HSE06 ΔSCF on r²SCAN+rVV10 geometries run on α-cristobalite SiO2(101) with 4.9 Q³ silanols/nm², C atom (in C4H13N2OZr; bonded to 3 H and N; C-N 1.47 Å; one of 3 alike) of the adsorbed product of the step O-Zr(NMe2)3* + H2O → O-Zr(NMe2)2(OH)* + HNMe2 (earlier: Zr(NMe2)4 binds at O-H and loses NMe2 as HNMe2), areal coverage of 0.61 per square nanometer (remark: not checked against measurements; the product may have lower forms) finished: C 1s core-electron binding energy shift (ΔCEBE) from C attached to 3 H and one N in gaseous Zr(N(CH3)2)4 = 0.05 eV